| Crystal | Space group | Case | Functional | Remark | Result |
|---|---|---|---|---|---|
| fcc Ir Σ5 (310)[001] symmetric tilt grain boundary with Zn segregant | - | on Ir sites, solute coverage 1.07 atoms/nm² | r2SCAN + Landauer transport | this method missed its lab check on pure metals' clean boundaries; may not be converged | ΔRA relative to the clean boundary 0.001 fΩ m²; specific resistance (resistance × area) 0.790 fΩ m²; R̄ 61.8 %; ballistic Landauer conductance per unit area 0.7819 ×10¹⁵ S/m² |
| bare RuAl(110) | - | ordered monolayer of the amine C10H6F17N (R-NH2 → RNH2*, R = 1H,1H,2H,2H-perfluorodecyl), 2.28 molecules per nm², 2 per cell | rev-vdW-DF2 | this kind of calculation missed its lab check; r2SCAN+rVV10's magnetism here may be an artefact; such tilts were far too large | average inclination of the tails to the substrate normal 55.5 ° |
| amorphous porous organosilicate (SiCOH) with a 2:3 molar ratio of methyl groups to silicon (Si27C18O45H54 structural model) | - | one NO molecule, guest in the most stable position of one cell, its centre 2.78 Å from the nearest atom of the empty glass, nearest guest–host pair O–H at 2.70 Å | r2SCAN+rVV10 | not checked against measurements; the glass is a bond-switching model; the search can miss sites where the gas takes an electron or reacts | insertion energy (from the gas phase, negative when bound) -0.26 eV; solution-energy zero-point correction ΔE_ZPE 0.02 eV |
| Ga1 P1 | - | N_P-H_i complex, charge 0, spin 1/2, about C3v symmetry, nucleus: P with 4 Ga at 2.36 Å, 9.97 Å from the atom with the most spin, mean of 3 alike | r2SCAN on HSE06 geometries | the isotropic part lacks core polarization | ³¹P isotropic hyperfine interaction a_iso 6.59 MHz; anisotropic part of the ³¹P hyperfine tensor, (A∥ − a_iso)/2 0.19 MHz |
| melt-quenched amorphous InGaZnO4 (quench rate 3 K/ps) | - | In atom (neighbours O at 2.09, 2.11, 2.13, 2.18 and 2.23 Å; nearest metal Zn at 2.97 Å; 2.16 Å from the defect) at an O vacancy with one H 2.5 Å away (charge 0; as H on metal; the missing O was bonded to 3 In; the metals nearest to the vacant site are In at 2.1 Å, In at 2.1 Å, In at 2.2 Å, Zn at 2.9 Å and Ga at 3.5 Å) | LAK on r2SCAN geometries | a learned potential made the glass; it may ionize in a larger cell; this form is never the stable one in HSE06 | integrated s spin density within the atom's PAW sphere 0.030 electrons; l = 1 projected spin population in the atom's PAW augmentation sphere 0.029 electrons; spin-up minus spin-down d occupation in the atom's PAW sphere 0.008 electrons |
| clean monoclinic ZrO2(-111) surface | - | C atom (in C3H5O2; bonded to 2 H and 2 C) of reacted EtCOOH (split into C3H5O2 (on Zr) and H (on O)), adsorbate coverage of 0.75 per nm² | r2SCAN on r2SCAN+rVV10 geometries | other products may be lower | C Bader charge (ground state) 0.06 e; final-state Bader charge of C, including the core-hole charge -1.07 e; gain in QTAIM electron population of the adsorbate due to the core hole (exaggerates the charge transfer) 0.15 |
| amorphous HfO2 on an amorphous In3GaZn2O8 substrate | - | In atom (bonded to 5 O at 2.05 to 2.32 Å; 2.2 Å from the defect's centre; 3.8 Å into the amorphous In3GaZn2O8 from the interface) at an O vacancy with added 2 H (charge +4; 2.1 Å into the amorphous In3GaZn2O8 from the interface) in a stack | PBEsol ΔSCF on HSE06 geometries | atoms' shifts narrowly missed their lab check; one small model of the interface; includes a wider rearrangement of the stack; the passivant doesn't stay bonded at the defect | In 3d binding energy shift with respect to the same atom without the defect 1.15 eV; initial-state component of the In 3d CLS vs. the same atom in the defect-free cell 1.19 eV; screening part of the defect-induced In 3d core-level shift (same atom, with vs. without the defect) -0.04 eV |
| amorphous In-Ga-Zn-O (In:Ga:Zn = 5:1:6) | - | O atom (bonded to 3 In and 1 Ga; 2.83 Å from the defect) at interstitial H (charge -1; as H on metal; nearest metals In at 1.8 Å, In at 1.9 Å, In at 2.8 Å, Ga at 3.1 Å and In at 3.5 Å) | r2SCAN meta-GGA | such values missed their lab check; a learned potential made the glass; usually not the lowest form at this charge; includes a lasting rearrangement of the glass | ¹⁷O NMR quadrupolar coupling parameter C_Q -1.61 MHz; ηQ 0.39 |
| encounter complex of Pt(CH3)2 and H2S en route to the oxidative-addition product PtH(CH3)2(SH) in the gas phase | - | 2S+1 = 1 | PBE0-D3(BJ)//ωB97X-D3(BJ) | not checked against measurements | 298 K enthalpy referenced to the isolated reactants -83.3 kJ/mol |
| Hf1 O4 Si1 | I41/amd | N_O-P_Si complex, charge +1, spin 1/2, about Cs symmetry, nucleus: Hf with 7 O at 2.07 to 2.29 Å and 1 N at 2.24 Å, 2.24 Å from the atom with the most spin | DD-PBE0 on HSE06 geometries | - | atomic spin population (Voronoi partitioning) -0.005 electrons |
| Hf on Mo's site beside O on S's site in free-standing monolayer 2H-MoS2 | - | - | HSE06 hybrid DFT | - | stable charge state at midgap Fermi level -1 e; upper limit of the stable charge-state range 0.00 e; lowest accessible stable charge state q -2 e |
| amorphous In-Ga-Zn-O (In:Ga:Zn = 1:4:1) | - | Zn atom (neighbours O at 1.94, 2.02, 2.03 and 2.04 Å; nearest metal In at 3.03 Å; 2.08 Å from the defect) at an O vacancy holding one H (charge 0; as H on metal; the missing O was bonded to 2 Ga and 1 Zn; nearest metals Ga at 1.8 Å, Ga at 1.9 Å, Zn at 2.1 Å, Zn at 3.5 Å and In at 3.7 Å) | r2SCAN meta-GGA | not checked against measurements; a learned potential made the glass; it may ionize in a larger cell; the isotropic part lacks core polarization; this form is never the stable one in HSE06 | zinc-67 isotropic hyperfine constant 30.8 MHz; smallest-magnitude ⁶⁷Zn A-tensor principal component 27.3 MHz; principal ⁶⁷Zn HFCC (middle in magnitude) 28.3 MHz; ⁶⁷Zn hyperfine tensor eigenvalue of greatest magnitude 36.8 MHz |
| Au | Fm-3m | migration of the N interstitial, at 1 bar N2, assuming a dilute solution and no compound formation | PBEsol + harmonic transition-state theory on rescaled r2SCAN geometries and vibrations | the same calculation in r2SCAN missed its lab check on diffusivities | log10 permeability in atoms/(m·s) at 100 °C -40.3; log10 permeability in atoms/(m·s) at 400 °C -14.1; log10 permeability in atoms/(m·s) at 800 °C -1.9 |
| the reaction Al(CH3CH(CH2)CH3)(CH2CHCH2)* → Al(CH2CHCH2)* + CH3CH(CH2)CH3* on Al-terminated NiAl(100) | - | - | optB88-vdW//rev-vdW-DF2 | the same calculation in rev-vdW-DF2 missed its lab check | activation energy from the adsorbed reactant 1.04 eV |
| bare GaSb(110) | - | etch step (*Sb)2(*SbH)GaBr → the surface without it + GaBr(g) (GaBr leaving; once the site has reacted with 1 HBr), 1.58 nm² cell | RPBE//r2SCAN+rVV10 | not checked against measurements; it's only for a move to another site; the saddle may be that of another motion | kinetic barrier 1.44 eV; energy barrier of the back reaction from the adsorbed products 0.93 eV; largest cumulative energy rise from any state to a later one on the reaction and desorption pathway 1.44 eV |
| 4H-SiC | - | point defect Be_Si, polytype: 4H, charge: 0, electron spin: 1, site: hexagonal Si, symmetry: ~Cs | DD-PBE0 on HSE06 geometries | - | total spin-up minus spin-down population of the Be atoms 0.12 electrons; total spin-up minus spin-down population of the C atoms 1.78 electrons; total spin-up minus spin-down population of the Si atoms 0.10 electrons |
| an O vacancy in amorphous Ga-Sn-Zn oxide (Ga:Sn:Zn = 1:2:4) | - | 12 sampled sites that can trap electrons, Fermi level at the conduction band minimum | HSE06 (relaxed in HSE06) | a learned potential made the glass; not checked against measurements | fraction of sites for which q = 0 is the stable charge state 58 %; fraction of sites for which q = +2 is the stable charge state 42 % |
| Ru1 Ti1 | Pm-3m | migration of the Cl interstitial, at 1 bar Cl2, assuming a dilute solution and no compound formation | RPBE + harmonic transition-state theory on rescaled r2SCAN geometries and vibrations | not checked against measurements | log10 permeability in atoms/(m·s) at 100 °C -67.5; log10 permeability in atoms/(m·s) at 400 °C -29.6; log10 permeability in atoms/(m·s) at 800 °C -11.9 |
| Cl2 on clean β-Si3N4(0001) | - | 0.67 intact molecules per nm² | RPBE-D3//r2SCAN+rVV10 | not checked against measurements; the surface is metastable, as it has a lower form; at best metastable, as a reacted form is lower in r2SCAN+rVV10 | adsorption energy E_ads (negative = exothermic) -1.02 eV |
| hydroxylated α-Al2O3(0001) slab carrying 15.3 bridging OH groups per square nanometer of surface | - | Fe atom (in C4FeO4; bonded to 4 C, and to O of the surface) of the adsorbed product of the step Fe(CO)5 → Fe(CO)4* + CO, adsorbate coverage of 0.73 per nm² | r2SCAN ΔSCF on r2SCAN+rVV10 geometries | not checked against measurements; the product may have lower forms; less sure for a transition metal in a compound | initial-state contribution to the Fe 2p3/2 core-level shift relative to Fe bonded to 5 C in gas-phase Fe(CO)5 -1.77 eV |
| interstitial H in amorphous In-W oxide (In:W = 14:1) | - | mean over sites | HSE06 hybrid DFT | a learned potential made the glass; not checked against measurements; leaves out levels buried in the valence band, so may be too shallow; some of its traps are shallow in r2SCAN, and may ionise in a larger cell | occupied single-particle defect level vs. conduction band minimum, q = -1, hydroxyl adjacent to two trapped electrons -0.58 eV |
| reaction Sc(Me-amd)Cp2* → Sc(cyclo[CCHCHCHCH])(Me-amd)(Cp)* + H* on Al/Sc-terminated Al3Sc(111) precovered with 2.5 CH3CH(CH2)CH3 per nm² | - | 2.03 nm² cell, Me-amd: N,N'-dimethylacetamidinate | rev-vdW-DF2 | - | transition-state C–H bond length for the bond being broken 1.67 Å; magnitude of the TS imaginary frequency with the slab atoms held fixed 639 1/cm; Bader charge on the adsorbate in the transition state (net) -1.09 e; zero-point vibrational energy correction to the forward reaction barrier -0.24 eV |
| cubic diamond (C) | - | Be_C-Be_C complex, charge 0, spin 1, about C3v symmetry, nucleus: C with 4 C at 1.51 to 1.55 Å, 1.51 Å from the atom with the most spin, mean of 3 alike | r2SCAN on HSE06 geometries | - | atomic spin population (Voronoi partitioning) 0.000 electrons |
| pristine TiN (100) facet | - | C atom (bonded to 2 H, N and C; C-N 1.48 Å, C-C 1.52 Å; one of 3 alike) of intact adsorbed Hf(NEtMe)4, adsorbate coverage of 0.56 per nm² | r2SCAN+rVV10 | - | length of the C–H bond 1.10 Å; height relative to the topmost heavy atom of the surface before adsorption 2.7 Å |
| amorphous Ga-Zn oxide (Ga:Zn = 1:5) | - | O atom (neighbours Ga at 1.77 Å (which has 3 O), Zn at 1.96 Å (4 O), Zn at 2.02 Å (4 O); 1.86 Å from the defect) at an O vacancy (charge +2; the missing O was bonded to 1 Ga and 2 Zn; nearest metals Zn at 2.0 Å, Ga at 2.0 Å, Zn at 2.5 Å, Zn at 3.2 Å and Ga at 3.2 Å) | r2SCAN with a full core hole | such values missed their lab check; a learned potential made the glass | O K-edge XAS onset shift vs. the same atom in the defect-free structure -1.16 eV; O K-edge absorption centroid shift relative to the same atom without the defect 0.24 eV |
| cassiterite (SnO2) | - | migration of the Ag interstitial, path: the lowest for long-range travel along one line, charge +2 | DFT (PBEsol) | not checked against measurements | migration energy barrier 0.35 eV; migration volume ΔVm = ∂Em/∂P -0.7 Å³ |
| Al1 F3 | - | struck F lattice atom, α-AlF3, 2 Al neighbours, 176-atom supercell at 0 K, PKA direction [0.86 0.14 -1 0.32], 29° from the closest bond direction, impact parameter 0.9 Å with the Al atom 1.6 Å ahead, single trajectory at E_PKA = 29.7 eV | RPBE on r2SCAN geometries | not checked against measurements | trajectory maximum of E_pot − E_pot(perfect crystal) 19.29 eV |
| amorphous In-Ga mixed oxide with a molar In-to-Ga ratio of 3:1 | - | O atom (bonded to 3 In; 3.06 Å from the defect) at an O vacancy holding one H (charge +1; as H on metal; the missing O was bonded to 3 In and 1 Ga; nearest metals In at 2.1 Å, Ga at 2.2 Å, In at 2.2 Å, In at 2.5 Å and In at 3.4 Å) | LAK on r2SCAN geometries | such values missed their lab check; a learned potential made the glass | ¹⁷O NMR quadrupolar coupling parameter C_Q 4.16 MHz |
| product complex of the gas-phase protolysis MgCp2 + HI → MgCpI + CpH | - | 2S+1 = 1 | PBE0-D3(BJ)//ωB97X-D3(BJ) | not checked against measurements | 298 K enthalpy referenced to the isolated reactants -86.6 kJ/mol |
| surface step Ru(acac)3* → Ru(CH3C(O)CHC(CH2)O)(acac)2* + H* on a slab of Ru(0001) carrying 3.1 preadsorbed C2H5 per nm² | - | 1.59 nm² cell, acac: acetylacetonate | rev-vdW-DF2 | - | transition-state C–H bond length for the bond being broken 1.45 Å; magnitude of the TS imaginary frequency with the slab atoms held fixed 925 1/cm; Bader charge on the adsorbate in the transition state (net) -1.24 e; zero-point vibrational energy correction to the forward reaction barrier -0.13 eV |
| single Co adatom at a close-packed step on vicinal Pt(100) | - | - | DFT (PBEsol) | the same calculation in r2SCAN+rVV10 missed its lab check on metal adatoms | step-foot adsorption energy, E_ads = E(slab+atom) − E(slab) − E(atom) -5.501 eV |
| hydroxyl-terminated monoclinic HfO2(-111) with 2.3 terminal and 2.3 bridged OH per nm² | - | band of the antisymmetric C-H stretch of CH3 bonded to C (2 modes per cell) at the reacting site after the step O-H* + Si(nPr)Cl3 → O-Si(nPr)Cl2* + HCl, cell area 1.3 nm² | rev-vdW-DF2 | not checked against measurements; the product may have lower forms | per-cell infrared absorption intensity for light polarized normal to the surface 1.2 km/mol |